Simulation summary

Task: estimate the PET-OMAD-S (machine-learned potential) result for TiSiO4 (space group Cmmm, no. 65) (remark: without LO-TO splitting).
Answer: top zone-centre optical mode 840 cm⁻¹

Task: estimate the PBEsol result for Sr2GeN2F2 (space group P-3m1) (remark: doubtful).
Answer: directional harmonic mean hole mass ⟨1/m_h*⟩⁻¹ 3.790 m0